PBEsol ΔSCF on r2SCAN+rVV10 geometries gives a surface O atom (bonded to H and 2 La, and to Al of the adsorbate; 0.2 Å above the adsorbate-free surface's top heavy atom) beside the adsorbed product of the step O-AlCl2* + H2O → O-AlCl(OH)* + HCl (earlier: AlCl3 monomer binds at O-H and loses Cl as HCl) on hydroxylated h-La₂O₃(0001) with 10.0 OH nm⁻² (coverage 0.83 per nm²) (remark: its lab check passed, but had no case like this; one of several forms of this termination; the surface is metastable, as it has a lower form; the substrate's O line converged slowly; the product may have lower forms; a little less sure, as it converged slowly) an O 1s BE shift from the substrate signal of 3.37 eV. rev-vdW-DF2//r2SCAN+rVV10 predicts that the reaction O-TiCl3* + O → O-TiOCl2* + Cl (ligand's substitution by a radical; following O-H* + TiCl4 → O-TiCl3* + HCl; the grafted Ti is bonded to one O and one OH of the surface) on hydroxylated anatase TiO2(001), with 4.7 terminal OH per nm² (1.28 nm² cell) (remark: not checked against measurements) has a reaction energy from separated reactants to separated products of -0.71 eV. ωB97X-D3(BJ) gives gaseous Mo(NH2)2Cp2 a net dipole moment of 2.50 D. r2SCAN on HSE06 geometries predicts that Ni on B's site in BN (space group F-43m) (charge -1, spin 1, about Cs symmetry, nucleus: N with 3 B at 1.49 to 1.51 Å and 1 Ni at 1.81 Å, 1.81 Å from the atom with the most spin) has a CQ(¹⁴N) of -1.61 MHz and a Voronoi spin population of the atom of 0.112 electrons. HSE06 + transition-state theory with r2SCAN prefactors predicts that interstitial H in amorphous In-W oxide (In:W = 5:1) (mean over sites) (remark: a learned potential made the glass; not checked against measurements; leaves out hops that are too fast for the theory, which lowers the mean) has a log10 of the proton hop rate (s⁻¹) to another O, lowest-barrier hop, charge state +1, 250 °C of 5.5 and a log10 of the proton hop rate (s⁻¹) to another O, lowest-barrier hop, charge state +1, 400 °C of 7.1. r2SCAN molecular dynamics gives one impact of a neutral 15 eV Ar atom on GaN(0001), with three Cl for every four top Ga atoms (incident along the normal, aimed at a point 0.1 Å from the middle of the widest gap between the top atoms, on a line that passes 0.89 Å from Ga 0.1 Å below the top and 0.96 Å from N 0.7 Å below the top, slab at 0 K, depths below the host's highest atom, negative above it) (remark: one trajectory, not a mean) a projectile depth d(t = 53.5 fs) of -1.13 Å, a projectile depth d(t = 59.1 fs) of -1.02 Å, a projectile depth d(t = 101.2 fs) of -1.75 Å, a projectile depth d(t = 143.3 fs) of -3.03 Å, a projectile depth d(t = 162.9 fs) of -3.68 Å and a projectile depth d(t = 202.2 fs) of -5.02 Å. optB86b-vdW on r2SCAN geometries predicts that Sn diffusion via vacancies in titanium nitride (TiN) (space group Fm-3m, #225) (on N's site, paired with a vacancy of N) (remark: the same calculation in r2SCAN missed its lab check) has an activation energy of diffusion at a fixed vacancy concentration of 2.83 eV. optB88-vdW//rev-vdW-DF2 predicts that the reaction CHCCCHCO* → CHCCCHC* + O* on Ir(100) (remark: not checked against measurements) has a reaction energy at infinite separation of the adsorbed species of 0.34 eV.